When BeSb2Sr4Te2 [#131] is calculated with r2SCAN+rVV10, the E_f is -1.39 eV atom⁻¹.

We ran r²SCAN on O4Se3 [#148] and found that its E_f is -0.53 eV atom⁻¹.